According to the study of a defect (r2SCAN, against HSE06's band edges), Y on Ti's site in Sr4Ti3O10 (I4/mmm) has a defect formation enthalpy at mid-gap E_F under the growth conditions most favourable to the defect of 1.59 eV. At the the study of a defect (r2SCAN+rVV10, against HSE06's band edges) level, interstitial Cd in β-As2Te3 (R-3m) shows a defect formation enthalpy at mid-gap E_F under the growth conditions most favourable to the defect of 1.27 eV and an interstitial formation energy at mid-gap (elemental reference) of 0.24 eV. At the the study of a defect (r2SCAN, against HSE06's band edges) level, the selenium vacancy in monoclinic barium titanium selenide Ba2TiSe4 (P21/m) shows a defect formation enthalpy at mid-gap E_F under the growth conditions most favourable to the defect of 0.96 eV. At the the study of a defect (r2SCAN, against HSE06's band edges) level, a silver substitutional on lanthanum in cubic lanthanum gallium oxide La3Ga5O12 (Ia-3d) shows a defect formation enthalpy at mid-gap E_F under the growth conditions most favourable to the defect of 2.10 eV and an E_form (lowest-energy defect site, midgap E_F, growth conditions favouring the defect) of 2.10 eV. At the the study of a defect (r2SCAN, against HSE06's band edges, with one trapped carrier's self-interaction removed) level, B on Si's site in SiO2 (Pm-3m) shows a defect formation enthalpy at mid-gap E_F under the growth conditions most favourable to the defect of 1.19 eV and an E_form (lowest-energy defect site, midgap E_F, growth conditions favouring the defect) of 1.19 eV. At the the study of a defect (r2SCAN+rVV10, against HSE06's band edges) level, an antimony substitutional on tellurium in rhombohedral Mg2TeSe (R3m) shows a defect formation enthalpy at mid-gap E_F under the growth conditions most favourable to the defect of 1.23 eV. At the the study of a defect (r2SCAN, against HSE06's band edges) level, interstitial Co in BiScO3 (C2/c) shows a defect formation enthalpy at mid-gap E_F under the growth conditions most favourable to the defect of 1.41 eV and an interstitial formation energy at mid-gap (elemental reference) of 1.08 eV. At the the study of a defect (r2SCAN+rVV10, against HSE06's band edges) level, interstitial F in Hg3ZnS4 (P-43m) shows a defect formation enthalpy at mid-gap E_F under the growth conditions most favourable to the defect of 1.56 eV and an interstitial formation energy at mid-gap (elemental reference) of -1.39 eV. At the the study of a defect (r2SCAN, against HSE06's band edges) level, an oxygen interstitial in rhombohedral lanthanum titanium oxide La4Ti3O12 (R-3) shows a defect formation enthalpy at mid-gap E_F under the growth conditions most favourable to the defect of 2.55 eV and an interstitial formation energy at mid-gap (elemental reference) of 1.45 eV. At the the study of a defect (r2SCAN+rVV10, against HSE06's band edges) level, interstitial Cl in Ag2HgSnS4 (Pmn21) shows a defect formation enthalpy at mid-gap E_F under the growth conditions most favourable to the defect of 1.55 eV and an interstitial formation energy at mid-gap (elemental reference) of 0.23 eV. According to the study of a defect (r2SCAN+rVV10, against HSE06's band edges), a silver substitutional on cadmium in monoclinic Cd2Sn2SbAs3 (C2) has a defect formation enthalpy at mid-gap E_F under the growth conditions most favourable to the defect of 0.96 eV. According to the study of a defect (r2SCAN+rVV10, against HSE06's band edges), interstitial nickel in tetragonal Cd2SnGeAs4 (I-4) has a defect formation enthalpy at mid-gap E_F under the growth conditions most favourable to the defect of 1.75 eV and an interstitial formation energy at mid-gap (elemental reference) of 1.22 eV. According to the study of a defect (r2SCAN, against HSE06's band edges, with one trapped carrier's self-interaction removed), interstitial zinc in rhombohedral bismuth molybdenum oxide Bi6MoO12 (R-3) has a defect formation enthalpy at mid-gap E_F under the growth conditions most favourable to the defect of -0.10 eV and an interstitial formation energy at mid-gap (elemental reference) of -1.23 eV. At the the study of a defect (r2SCAN+rVV10, against HSE06's band edges, with one trapped carrier's self-interaction removed) level, a fluorine substitutional on oxygen in rhombohedral tantalum tungsten oxide Ta2W2O11 (R-3m) shows a defect formation enthalpy at mid-gap E_F under the growth conditions most favourable to the defect of -0.43 eV and an E_form (lowest-energy defect site, midgap E_F, growth conditions favouring the defect) of -0.57 eV. At the the study of a defect (r2SCAN, against HSE06's band edges) level, the oxygen vacancy in orthorhombic calcium hafnium oxide Ca2HfO4 (Pbam) shows a defect formation enthalpy at mid-gap E_F under the growth conditions most favourable to the defect of -0.64 eV. At the the study of a defect (r2SCAN, against HSE06's band edges) level, interstitial Mg in Ga3AlO6 (P-1) shows a defect formation enthalpy at mid-gap E_F under the growth conditions most favourable to the defect of 2.07 eV and an interstitial formation energy at mid-gap (elemental reference) of -0.96 eV. At the the study of a defect (r2SCAN, against HSE06's band edges, with one trapped carrier's self-interaction removed) level, Ge on Bi's site in Ba2ErBiO6 (C2/m) shows a defect formation enthalpy at mid-gap E_F under the growth conditions most favourable to the defect of 1.34 eV. According to the study of a defect (r2SCAN, against HSE06's band edges), interstitial nickel in cubic tin sulfide SnS2 (Fd-3m) has a defect formation enthalpy at mid-gap E_F under the growth conditions most favourable to the defect of -0.36 eV and an interstitial formation energy at mid-gap (elemental reference) of -0.86 eV. At the the study of a defect (r2SCAN, against HSE06's band edges) level, interstitial gold in monoclinic scandium gallium nitride ScGa3N4 (Cm) shows a defect formation enthalpy at mid-gap E_F under the growth conditions most favourable to the defect of 4.56 eV and an interstitial formation energy at mid-gap (elemental reference) of 4.40 eV. At the the study of a defect (r2SCAN, against HSE06's band edges) level, a rhodium substitutional on titanium in layered perovskite Ca3Ti2O7 shows a defect formation enthalpy at mid-gap E_F under the growth conditions most favourable to the defect of 0.18 eV. At the the study of a defect (r2SCAN, against HSE06's band edges) level, a chromium substitutional on thallium in orthorhombic cesium thallium fluoride CsTlF4 (Pbcm) shows a defect formation enthalpy at mid-gap E_F under the growth conditions most favourable to the defect of -0.08 eV. According to the study of a defect (r2SCAN, against HSE06's band edges), Ag on Mg's site in MgB9N (R-3m) has a defect formation enthalpy at mid-gap E_F under the growth conditions most favourable to the defect of 0.92 eV and an E_form (lowest-energy defect site, midgap E_F, growth conditions favouring the defect) of 0.92 eV. At the the study of a defect (r2SCAN+rVV10, against HSE06's band edges) level, interstitial magnesium in cubic indium gallium antimonide In3GaSb4 (P-43m) shows a defect formation enthalpy at mid-gap E_F under the growth conditions most favourable to the defect of 0.90 eV and an interstitial formation energy at mid-gap (elemental reference) of 0.35 eV. At the the study of a defect (r2SCAN, against HSE06's band edges, with one trapped carrier's self-interaction removed) level, a gallium substitutional on silicon in 3C-SiC (F-43m) shows a defect formation enthalpy at mid-gap E_F under the growth conditions most favourable to the defect of 1.76 eV. At the the study of a defect (r2SCAN, against HSE06's band edges) level, a sodium substitutional on mercury in orthorhombic AgHg2BS4 (Pmn21) shows a defect formation enthalpy at mid-gap E_F under the growth conditions most favourable to the defect of 0.70 eV. At the the study of a defect (r2SCAN, against HSE06's band edges) level, Se on O's site in antiperovskite Ca3SnO (Pm-3m) shows a defect formation enthalpy at mid-gap E_F under the growth conditions most favourable to the defect of 2.12 eV. At the the study of a defect (r2SCAN, against HSE06's band edges) level, a zinc substitutional on boron in tetragonal AgBSe2 (I-42d) shows a defect formation enthalpy at mid-gap E_F under the growth conditions most favourable to the defect of -0.42 eV. At the the study of a defect (r2SCAN, against HSE06's band edges, with one trapped carrier's self-interaction removed) level, a lutetium substitutional on titanium in monoclinic strontium titanium oxide Sr2Ti3O8 (C2/m) shows a defect formation enthalpy at mid-gap E_F under the growth conditions most favourable to the defect of 1.13 eV. According to the study of a defect (r2SCAN+rVV10, against HSE06's band edges), interstitial hydrogen in orthorhombic potassium indium antimonide K3InSb2 (Ibam) has a defect formation enthalpy at mid-gap E_F under the growth conditions most favourable to the defect of 1.29 eV. At the the study of a defect (r2SCAN, against HSE06's band edges) level, a nickel substitutional on bismuth in orthorhombic bismuth zirconium oxide Bi2ZrO5 (Pnma) shows a defect formation enthalpy at mid-gap E_F under the growth conditions most favourable to the defect of 0.37 eV. According to the study of a defect (r2SCAN, against HSE06's band edges), a zinc substitutional on titanium in β-Bi2Ti4O11 has a defect formation enthalpy at mid-gap E_F under the growth conditions most favourable to the defect of 1.38 eV. At the the study of a defect (r2SCAN+rVV10, against HSE06's band edges) level, interstitial silver in tetragonal BeGeSb2 (I-42d) shows a defect formation enthalpy at mid-gap E_F under the growth conditions most favourable to the defect of 1.62 eV and an interstitial formation energy at mid-gap (elemental reference) of 1.62 eV.